Calculated properties

- tetragonal Al₂ZnPtY [I4mm, no. 107], (100) slab, film 12.2 angstroms in thickness: HSE06 (remark: doubtful: it includes the strain energy of another functional's geometry) surface energy σ 1.48 J/m²
- orthorhombic NiNaO₂ [Pmmn, no. 59], (100) slab, film 11.2 angstroms in thickness: mBEEF (remark: doubtful: it includes the strain energy of another functional's geometry) surface energy σ 1.55 J/m²
- AgCuSb [P4/nmm], (001) surface, 12.6 Å film: HSE06 (remark: doubtful: it includes the strain energy of another functional's geometry) surface energy σ 0.47 J/m²
- tetragonal Au₂RhSc [I-4m2, no. 119], (100) slab, film 6.1 angstroms in thickness: SG4 (remark: doubtful: it includes the strain energy of another functional's geometry) surface energy σ 1.84 J/m²
- tetragonal Mg₄CaBa₅ [P4/mmm, no. 123], (101) slab, film 8.4 angstroms in thickness: LDA (remark: doubtful: it includes the strain energy of another functional's geometry) surface energy σ 0.80 J/m²
- tetragonal Rh₃Ir [I4/mmm, no. 139], (100) slab, film 3.8 angstroms in thickness: LDA (remark: doubtful: it includes the strain energy of another functional's geometry) surface energy σ 3.09 J/m²
- tetragonal Sn₂Pd₄La [P4₂/mnm, no. 136], (100) slab, film 4.0 angstroms in thickness: WC (remark: doubtful: it includes the strain energy of another functional's geometry) surface energy σ 1.45 J/m²
- tetragonal Pt₂GdSi₂ [P4/nmm, no. 129], (100) slab, film 6.3 angstroms in thickness: r2SCAN (remark: doubtful: it includes the strain energy of another functional's geometry) surface energy σ 1.47 J/m²
- tetragonal CoFeCaC₂ [I-4m2, no. 119], (100) slab, film 6.8 angstroms in thickness: MACE-MPA-0 (machine-learned potential) surface energy σ 1.84 J/m²
- monoclinic BiSrO₂Br [P2₁/m, no. 11], (110) slab, film 10.8 angstroms in thickness: PBEsol surface energy σ 0.42 J/m²
- orthorhombic GaCo₆Fe₅ [Immm, no. 71], (001) slab, film 11.9 angstroms in thickness: SevenNet-l3i5 (machine-learned potential) surface energy σ 2.28 J/m²
- rhombohedral Pb₃Ba [R-3m, no. 166], (0001) slab, film 14.3 angstroms in thickness: r2SCAN surface energy σ 0.37 J/m²
- tetragonal Ag₅Au₃ [I-4m2, no. 119], (100) slab, film 4.1 angstroms in thickness: r2SCAN surface energy σ 1.07 J/m²
- orthorhombic Pd₃Te₂ [Cmcm, no. 63], (100) slab, film 5.8 angstroms in thickness: HSE06 (remark: doubtful: it includes the strain energy of another functional's geometry) surface energy σ 0.52 J/m²
- PtIn4 [P4/nbm], (101) surface, 8.5 Å film: r2SCAN (remark: doubtful: it includes the strain energy of another functional's geometry) surface energy σ 0.69 J/m²
- hexagonal GaNi₂La [P6₃/mmc, no. 194], (10-10) slab, film 10.8 angstroms in thickness: r2SCAN+rVV10 (remark: doubtful: it includes the strain energy of another functional's geometry) surface energy σ 1.89 J/m²